First-principles data

crystal & functional & remark & result \\
\hline
crystalline NbTa deposited on ZrO2, interfacial oxygen 2 nm⁻² & r2SCAN with HSE06 band edges & a learned potential made the glass; doubtful & Schottky barrier Φp 4.007 eV \\
ThRh3(111) [Pm-3m]/Ba4Ta2O9(0001) [P63/m] & r2SCAN+rVV10 & - & shortest nearest-neighbor distance across the interface 2.43 Å \\